First-principles data

a model fitted to full electron-phonon transport (PBEsol, on bands fitted to HSE06's, with spin-orbit coupling) gives Rb₃Au₃P₂ (R3̄m) a p-type PF_max (averaged over directions, model fitted to full electron-phonon matrix elements) of 4.3 μW/(cm K²).